Simulation summary

formula	space group	case	method	remark	formation energy from the elements [eV per atom]	expt.
PtPd2Cu	Cmcm	-	r2SCAN+D3(BJ)	-	-0.06	-
Rh5AgIn4	P4/mmm	-	r2SCAN	-	-0.37	-
Ti2NbP	Cmcm	-	r2SCAN	-	-0.90	-
Au4Si	C2221	-	LDA	doubtful: it includes the strain energy of another functional's geometry	0.04	-
ScBiS3	P21/m	-	PBEsol	-	-1.16	-
RuPdGa2	Fm-3m	-	PET-OMat-S (machine-learned potential)	-	-0.42	-
Al3Sb2As	Cmcm	-	HSE06	doubtful: it includes the strain energy of another functional's geometry	-0.11	-
Sr4Cu4Sc3AlN4	I4mm	-	HSE06	-	-0.47	-
Sn2CdPb2SeTe4	Amm2	-	PBEsol	-	-0.33	-
ZnCdSn2O6	R3	-	SevenNet-0 (machine-learned potential)	-	-1.49	-
CrMoAs2	Pmc21	-	SevenNet-0 (machine-learned potential)	-	-0.29	-
V3Al2C	P4132	-	HSE06	-	-0.52	-
Co3Si	Pmmn	-	r2SCAN+rVV10	-	-0.19	-
TiCu2F8	P-3m1	-	PBEsol	doubtful	-2.23	-
FeB-type TiB	-	-	LDA	doubtful: it includes the strain energy of another functional's geometry	-0.87	formation enthalpy = -160 kJ/mol (298 K)
Li2Sc2Ti3RuO12	P1	-	PBEsol	-	-2.82	-
Pd4Au5	I4/mmm	-	LDA	doubtful: it includes the strain energy of another functional's geometry	-0.04	-
LaAg2Zn2	I4/mmm	-	MACE-MPA-0 (machine-learned potential)	-	-0.26	-
VCr2Mn	F-43m	-	r2SCAN	doubtful	-0.09	-
HfZr5O6	P-62m	-	PBEsol	-	-2.78	-
SrCaRuCuO6	R3	-	WC	doubtful: it includes the strain energy of another functional's geometry	-1.74	-
Ta5Ti3C8	R3m	-	N12	doubtful: it includes the strain energy of another functional's geometry	-0.74	-
ordered BaSb0.75As0.25	P1	-	rMS-RPBEl	doubtful: it includes the strain energy of another functional's geometry	-1.00	-
MgSnSi2O6	R3	nanosheet, 1 layer	rev-vdW-DF2	-	-2.47	-